DFT results

Calculations on rhombohedral ordered Hf$_{0.5}$Zr$_{0.5}$VH$_{4}$ [No. 166] with PET-OMat-S (machine-learned potential) yield a Voigt–Reuss–Hill shear modulus of 28.83 GPa, a Young's modulus (Voigt–Reuss–Hill average) of 81.00 GPa, a C$_{11}$ of 187.6 GPa, a C$_{12}$ of 117.2 GPa, a C$_{13}$ of 120.0 GPa and a C$_{33}$ of 188.9 GPa.
With LDA, we obtain for the Al$_\text{Ge}$ defect in trigonal GeSi$_{11}$ [No. 156] (1 in 4) an energy of substitution of 0.73 eV.